- Hg2AgAsS4 [Cm]: r²SCAN+rVV10 D_calc 6.30 g/cm³, E_coh per atom 2.67 eV/atom